DFT results

Formula	Case	Functional	Remark	Shortest O-Si distance [Å]	Mean Bader charge of the O solute atoms [e]	Mean Voronoi volume of the O solute atoms [Å³]
O at the asymmetric 104° grain boundary (2 -3 5)/(-1 0 -1) in MnP-type NiSi	minimum-energy arrangement found, solute density 3.16 atoms nm⁻²	r²SCAN	the solute changed the boundary's structure; may depend on the cell's size	1.64	-1.67	12.7